DFT results

Calculations on CaIn2P2 [P63/mmc] with strained cells' stresses (r2SCAN+rVV10) yield a longitudinal elastic constant supplied to AMSET of 116 GPa.